When manganese distannide (I4/mcm) is calculated with r2SCAN meta-GGA, the slope of ω(P) for the highest-energy phonon is 6.6 cm-1/GPa, the Grüneisen constant of the highest-frequency vibration is 1.67, the lowest mode Grüneisen parameter γ_i, excluding modes below 50 cm-1 is 1.4 and the incompressibility is 56 GPa.
We ran r2SCAN meta-GGA on PrNiIn (P-62m) and found that its slope of ω(P) for the highest-energy phonon is 4.8 cm-1/GPa, its Grüneisen constant of the highest-frequency vibration is 2.16, its lowest mode Grüneisen parameter γ_i, excluding modes below 50 cm-1 is 1.3 and its incompressibility is 82 GPa.
We ran r2SCAN meta-GGA on intermetallic Mg₃Ni₂Ga (Fd-3m) and found that its slope of ω(P) for the highest-energy phonon is 5.3 cm-1/GPa, its Grüneisen constant of the highest-frequency vibration is 1.52, its lowest mode Grüneisen parameter γ_i, excluding modes below 50 cm-1 is 0.9 and its incompressibility is 87 GPa.
When Li2MnF6 (P-3m1) is calculated with r²SCAN+U, the slope of ω(P) for the highest-energy phonon is 4.6 cm-1/GPa, the Grüneisen constant of the highest-frequency vibration is 0.36, the lowest mode Grüneisen parameter γ_i, excluding modes below 50 cm-1 is 0.13 and the incompressibility is 55 GPa.